Simulation summary

Cr₂Rh₂N (R3̄m, rhombohedral)
functional: r²SCAN
⟨V_Bader⟩(Cr): 8.9 Å^3
⟨V_Bader⟩(Rh): 15.4 Å^3
⟨V_Bader⟩(N): 8.9 Å^3

MnIr₄ (I4/m, tetragonal)
functional: r²SCAN
⟨V_Bader⟩(Mn): 9.1 Å^3
⟨V_Bader⟩(Ir): 15.3 Å^3

LaMg2GaSi (I4mm)
functional: r²SCAN
⟨V_Bader⟩(La): 24.9 Å^3
⟨V_Bader⟩(Mg): 7.3 Å^3
⟨V_Bader⟩(Ga): 35.6 Å^3
⟨V_Bader⟩(Si): 35.9 Å^3

KMnBr₃ (Pnma, orthorhombic)
functional: r2SCAN+U+rVV10
⟨V_Bader⟩(K): 21.0 Å^3
⟨V_Bader⟩(Mn): 12.4 Å^3
⟨V_Bader⟩(Br): 35.6 Å^3

Nb₃Zn₃N (Fd3̄m, cubic)
functional: r²SCAN
⟨V_Bader⟩(Nb): 15.0 Å^3
⟨V_Bader⟩(Zn): 14.4 Å^3
⟨V_Bader⟩(N): 9.9 Å^3

calcium pernitride (I4/mmm, tetragonal)
functional: r²SCAN
⟨V_Bader⟩(Ca): 11.8 Å^3
⟨V_Bader⟩(N): 13.4 Å^3

Zr₃CNS (P3̄m1, trigonal)
functional: r²SCAN
⟨V_Bader⟩(Zr): 12.4 Å^3
⟨V_Bader⟩(C): 14.6 Å^3
⟨V_Bader⟩(N): 13.1 Å^3
⟨V_Bader⟩(S): 20.9 Å^3

rhodium orthovanadate (Pnc2, orthorhombic)
functional: r²SCAN
⟨V_Bader⟩(Rh): 11.4 Å^3
⟨V_Bader⟩(V): 6.5 Å^3
⟨V_Bader⟩(O): 10.6 Å^3

Fe₆Ni₅Pd (Cmmm, orthorhombic)
functional: r²SCAN
⟨V_Bader⟩(Fe): 10.8 Å^3
⟨V_Bader⟩(Ni): 11.8 Å^3
⟨V_Bader⟩(Pd): 15.7 Å^3

K₃GdP₂ (Ibam, orthorhombic)
functional: r2SCAN+rVV10
⟨V_Bader⟩(K): 26.2 Å^3
⟨V_Bader⟩(Gd): 20.5 Å^3
⟨V_Bader⟩(P): 53.1 Å^3

Rb₂CuSbCl₆ (Fm3̄m, cubic)
functional: r2SCAN+rVV10
⟨V_Bader⟩(Rb): 28.7 Å^3
⟨V_Bader⟩(Cu): 11.4 Å^3
⟨V_Bader⟩(Sb): 18.4 Å^3
⟨V_Bader⟩(Cl): 29.9 Å^3

Ag2ZnSiS4 (Pmn21)
functional: r²SCAN
⟨V_Bader⟩(Ag): 21.5 Å^3
⟨V_Bader⟩(Zn): 13.2 Å^3
⟨V_Bader⟩(Si): 5.9 Å^3
⟨V_Bader⟩(S): 26.0 Å^3

C₆H₁₀BF₄N₃O₂ (P2₁, monoclinic)
functional: r2SCAN+rVV10
⟨V_Bader⟩(C): 7.8 Å^3
⟨V_Bader⟩(H): 3.8 Å^3
⟨V_Bader⟩(B): 1.0 Å^3
⟨V_Bader⟩(O): 16.0 Å^3
⟨V_Bader⟩(N): 13.0 Å^3
⟨V_Bader⟩(F): 15.1 Å^3

BiCrSnO6 (P42nm)
functional: r2SCAN+U
⟨V_Bader⟩(Bi): 12.5 Å^3
⟨V_Bader⟩(Cr): 7.8 Å^3
⟨V_Bader⟩(Sn): 9.9 Å^3
⟨V_Bader⟩(O): 12.8 Å^3

LaNiAs2 (P4/nmm)
functional: r²SCAN
⟨V_Bader⟩(La): 21.6 Å^3
⟨V_Bader⟩(Ni): 12.7 Å^3
⟨V_Bader⟩(As): 23.8 Å^3

trigonal Bi₂Ge₂Te₅
functional: r2SCAN+rVV10
⟨V_Bader⟩(Bi): 27.0 Å^3
⟨V_Bader⟩(Ge): 22.0 Å^3
⟨V_Bader⟩(Te): 36.8 Å^3